Calculated properties

1. wurtzite AlN (P63mc, #186), sodium replacing aluminum (NaAl), charge +2, spin 1, about C3v symmetry, nucleus: N with 3 Al at 1.91 Å and 1 Na at 2.28 Å, 3.58 Å from the atom with the most spin: r2SCAN on HSE06 geometries (remark: the ground state is unsure; may be spin-contaminated; in a test radical the isotropic part was over 25% off the all-electron value) isotropic ¹⁴N hfcc -19.5 MHz, ¹⁴N dipolar HFCC A_dip (A∥ = A_iso + 2A_dip) -16.2 MHz